Simulation summary

At the revPBE level, GeSi3O8 (Fmm2) (remark: doubtful: it includes the strain energy of another functional's geometry) shows a heat of formation of -2.2 eV/atom.

According to r2SCAN, Co$_{2}$PtNi (Pmmm, no. 47) has a heat of formation of -0.1 eV/atom.